With r²SCAN, we obtain for the indium-hydrogen pair (In_{Sn}–H_{i}) in cassiterite (tin dioxide) (charge 0, C1 symmetry, local vibrational mode: the 3rd highest of 3, a bend or wag of H across its bond to O) (remark: may lie within the host's longitudinal optical band) an isotope shift of the harmonic wavenumber (¹⁸O in place of ¹⁶O at an O 0.98 Å from the defect's H) of -4.2 cm-1.

Calculations on the reaction MoH(CO)2(g) + e⁻ → MoH(CO)⁻(g) + CO(g) with CCSD(T)//ωB97X-D3(BJ) (remark: not checked against measurements; some of this molecule's thresholds have a large triples correction; a ground state's spin is unsure) yield a thermochemical threshold energy at 0 K of 0.63 eV.

With r2SCAN+rVV10//rev-vdW-DF2, we obtain for Al(CH3)2I adspecies on the Al termination of Al3Ta(110) (remark: the same calculation in rev-vdW-DF2 missed its lab check on binding energies; some starts fell apart, so it may be short-lived) a harmonic free energy of adsorption at 10 Pa (200 °C) of -0.37 eV, a harmonic free energy of adsorption at 10 Pa (300 °C) of -0.08 eV and a harmonic free energy of adsorption at 10 Pa (400 °C) of 0.20 eV.

With transition-state theory on ωB97M-V//PBE0-D3(BJ), we obtain for the gas-phase reaction In(OMe)3 + NH3 → In(NH2)(OMe)2 + MeOH (remark: not checked against measurements; the saddle lies below the separated products; the reactants first form a complex; the barrier from the reactants' complex may be much higher; at the collision or kT/h limit) a log10 of the rate per molecule in s⁻¹ under 100 Pa of the co-reactant (200 °C) of 7.0.

With HSE06 on r2SCAN geometries, we obtain for an O atom (bonded to 1 Ga and 2 Zn; to 1 Ga and 3 Zn without the defect; 3.63 Å from the defect) at interstitial H (charge +1; as a hydroxyl; nearest metals Zn at 2.3 Å, Zn at 2.4 Å, Zn at 2.5 Å, Zn at 2.7 Å and Zn at 2.7 Å) in a-GaZnO (Ga:Zn = 1:5) (remark: such values missed their lab check; a learned potential made the glass; includes a lasting rearrangement of the glass) a quadrupole coupling C_Q of ¹⁷O of 4.30 MHz.

Calculations on defect complex V_O + 2 H near the heterointerface of an amorphous Al2O3 film on amorphous InGaZnO4 (1.6 Å into the amorphous InGaZnO4 from interface 2) with HISS (remark: one site in one model; includes a wider rearrangement of the stack; a lower structure may be missing; not checked against measurements) yield a binding energy (positive if bound) relative to 2 free H atoms (charge +2 before and after) of 4.98 eV.

Calculations on a freestanding ZrO2 membrane with (110) faces and 3 cation layers, derived from the monoclinic P21/c polymorph (bare) with LDA on r2SCAN+rVV10 geometries (remark: not checked against measurements) yield a surface energy (mean of both faces) of 1.9 J/m2, an energy relative to the bulk monoclinic (P21/c) phase of 1557.3 meV per cation and a magnitude of the difference between its faces' vacuum levels of 0.10 eV.

Calculations on the hafnium-oxygen pair (Hf_{In}–O_{i}) in bixbyite indium oxide (charge +1, C1 symmetry, atom: the defect's O, with 1 O, 1 Hf and 1 In as neighbours) with r²SCAN yield a single-atom (Einstein) wavenumber (stiffest axis, with all other atoms held) of 715 cm-1, a single-atom (Einstein) wavenumber (middle axis, with all other atoms held) of 526 cm-1 and a single-atom (Einstein) wavenumber (softest axis, with all other atoms held) of 247 cm-1.

Calculations on an In atom (bonded to 5 O; to 6 O without the defect; 3.02 Å from the defect) at interstitial H (charge -1; as H on metal; nearest metals In at 1.8 Å, In at 2.2 Å, Ga at 2.9 Å, In at 3.0 Å and Zn at 3.7 Å) in a-InGaZnO (In:Ga:Zn = 3:1:1) with LAK on r2SCAN geometries (remark: such values missed their lab check, which had only other elements; a learned potential made the glass; usually not the lowest form at this charge; includes a lasting rearrangement of the glass) yield a quadrupole coupling C_Q of ¹¹⁵In of 210 MHz.

With ωB97X-D3(BJ), we obtain for gaseous BCl2(dmae) (name: dichloro(2-dimethylaminoethoxy)borane) a Hirshfeld charge on the B atom of 0.12 e, a least positive Hirshfeld charge on one Cl atom of -0.19 e, a most positive Hirshfeld charge on one Cl atom of -0.16 e and a Hirshfeld charge on the 2-dimethylaminoethoxo ligand of 0.22 e.

Calculations on interstitial H in diamond cubic Si (Fd-3m) (charge -1, no free-carrier scattering) with r2SCAN + T-matrix and Boltzmann transport (remark: this method missed its lab check on dopants that give free carriers) yield a lattice thermal conductivity at 300 K (1e17 defects/cm³) of 165 W/(m K), a lattice thermal conductivity at 300 K (1e18 defects/cm³) of 164 W/(m K), a lattice thermal conductivity at 300 K (1e19 defects/cm³) of 157 W/(m K), a lattice thermal conductivity at 300 K (1e20 defects/cm³) of 124 W/(m K) and a lattice thermal conductivity at 300 K (1e21 defects/cm³) of 70.6 W/(m K).

Calculations on a silicon self-interstitial in 3C-silicon carbide (3C polytype, charge +1, spin 1/2, about Cs symmetry, nucleus: Si with 3 C at 1.77 to 1.98 Å and 4 Si at 2.14 to 2.39 Å, part of the defect, 2.14 Å from the atom with the most spin) with HSE06 (remark: this charge is never the stable one; the state is in doubt; the isotropic part lacks core polarization) yield an isotropic ²⁹Si hyperfine coupling a of -23.1 MHz and an axial ²⁹Si hyperfine coupling b (A∥ = a + 2b) of -3.78 MHz.

Calculations on the carbon-depositing step COH* → OH* + C* on the (211) face of iridium with rev-vdW-DF2 (remark: not checked against measurements) yield a reaction energy (each species adsorbed separately) of -0.09 eV.

With r2SCAN+rVV10, we obtain for one NO molecule in amorphous SiCN:H dielectric whose H atomic fraction is 39% (represented by Si36N22C28H54) (at one cell's lowest site, centred 2.76 Å from the nearest atom of the undisturbed glass, closest contact N to H 2.49 Å, at rest) (remark: the glass is a bond-switching model; the search can miss sites where the gas takes an electron or reacts) a Bader charge of the molecule of -0.10 e, a share of the free molecule's spin that stays on it of 0.97, a bond length in the molecule of 1.173 Å, a largest displacement of an atom of the glass of 0.09 Å and a strain energy of the glass of 0.01 eV.

With r²SCAN, we obtain for magnesium oxide (Fm-3m, cubic) (in shear on (111) along [1-10], other stresses relaxed) a stiffness of the softest long-wavelength acoustic wave (at 14% shear strain) of 52.6 GPa.

Calculations on the hcp Ru(0001) / hcp Ru(0001) interface with 12.3 Cl atoms per nm² inserted (listed from the bottom up, close-packed rows parallel) with LAK + Landauer transport (remark: the same calculation in r2SCAN missed its lab check on sharp joins of pure metals; an idealized interface; tunneling, so only an order of magnitude) yield a specific resistance of 262 fΩ m², a mean electron reflection probability of 99.8 % and a Landauer conductance per area of 0.003814 ×10¹⁵ S/m².

Calculations on the gas-phase dissociative electron attachment e⁻ + TiCp(NH2)2 → TiCp(NH2)⁻ + NH2 with B2GP-PLYP-D3(BJ)//ωB97X-D3(BJ) (remark: not checked against measurements; a ground state's spin is unsure) yield a thermochemical threshold energy at 0 K of 4.01 eV.

With r2SCAN+rVV10//rev-vdW-DF2, we obtain for the reaction CHCHCHCHC* + O* → CCHCHCHC* + OH* on Co(0001) (remark: the same calculation in rev-vdW-DF2 missed its lab check; its magnetic state may differ from rev-vdW-DF2's; the program warned about an electronic state) an activation barrier from the separately adsorbed reactants of 1.02 eV.

With r2SCAN+rVV10, we obtain for the reaction Si-N + HF → Si-F + H-N of one molecule with one Si-N bond in hydrogenated amorphous silicon nitride (SiN:H) with 20% H (modelled as Si44N62H26) (at one 1.76 Å bond picked as typical, with the attacked Si bonded to 4 N, and the leaving N to 1 H and 2 Si at angles of 103° and 121° to the bond) (remark: this method missed its lab check on reaction energies; the glass is a bond-switching model; the attacked bond doesn't fully break) a reaction energy (from the free gas and the empty glass, negative if favourable) of 0.06 eV.

With r2SCAN+rVV10//rev-vdW-DF2, we obtain for the reaction MoO2I2* → MoO2I* + I* on Mo(110) precovered with 8.9 C per nm² (1.12 nm² cell) (remark: this method puts whole depositions too far uphill; the surface itself rearranges; the layer rearranges into a higher form than its reference, and a lower one may exist; it may split as it lands; the layer has a lower arrangement that the search missed; may include a further rebuilding of the surface; the products may have a lower form, or attract) a reaction energy (each species adsorbed separately) of 0.31 eV.

With ωB97M-V//ωB97X-D3(BJ), we obtain for dissociative electron capture by gaseous OsOF4 to give OsOF3 + F⁻ (remark: not checked against measurements) a thermochemical threshold energy at 0 K of 0.32 eV.

Calculations on RuO4 adsorbed on a full inhibitor layer of aniline (bound by aniline → C6H6N* + ½ H2; 5.4 per nm²) on bare copper(111) (1.48 nm² cell) with optB88-vdW//r2SCAN+rVV10 (remark: not checked against measurements) yield a molecular adsorption energy (negative if bound) of -0.66 eV.

Calculations on an O atom (neighbours Ga at 1.83 Å (which has 4 O), Zn at 1.88 Å (4 O), In at 2.02 Å (5 O)) in a-InGaZnO (In:Ga:Zn = 4:2:3) (defect-free, quenched sample 2, 1 eV broadening, energy scale calibrated to ZnO's measured peak) with r2SCAN with a full core hole (remark: not checked against measurements; a learned potential made the glass) yield a peak cross-section of the O K-edge absorption (1st of 2 peaks) of 1.14 Mb and a peak cross-section of the O K-edge absorption (2nd of 2 peaks) of 0.47 Mb.

With PBEsol ΔSCF on r2SCAN geometries, we obtain for a carbon-for-oxygen substitution in ordered Hf0.5Zr0.5O2 (Pc, monoclinic) (polar orthorhombic phase, Hf and Zr in alternate (001) planes, charge -2, on the O site with 2 Hf at 2.12 to 2.24 Å and 2 Zr at 2.15 to 2.26 Å, atom: Zr with 1 C at 2.10 Å and 6 O at 2.11 to 2.32 Å, 2.1 Å from the defect) (remark: such values missed their lab check, which had only other elements) a core-level Zr 3d binding-energy shift (relative to the perfect crystal) of -1.51 eV.